the reaction Rh(MeCp)(chd)* → Rh(chd)* + (MeCp)* on Rh(111) precovered with 7.6 O per nm² (1.57 nm² cell, chd: 1,3-cyclohexadiene) was studied in RPBE//rev-vdW-DF2 (remark: the layer has a lower arrangement that the search missed; the search may have missed a lower arrangement of the layer; any barrier to entering the layer is left out), where its transition-state energy referenced to the vapour-phase reactant equals 1.89 eV.

HCOOH(ads) → HCOO(ads) + H(ads) on Ru(0001) at a C₂H₅ precoverage of 4.9 nm⁻² (in-plane cell area 1.02 nm²) was studied in rev-vdW-DF2 (remark: this method missed its lab check on clean surfaces' barriers; the layer has a lower arrangement that the search missed; the search may have missed a lower arrangement of the layer; any barrier to entering the layer is left out), where its transition-state energy referenced to the vapour-phase reactant equals -0.40 eV.

Within optB88-vdW//rev-vdW-DF2, the reaction MoF5* → MoF4* + F* on Mo(110) precovered with 3.6 C2H5 per nm² (1.12 nm² cell) (remark: the same calculation in rev-vdW-DF2 missed its lab check on clean surfaces' barriers) is found to have a transition-state energy referenced to the vapour-phase reactant of -4.09 eV.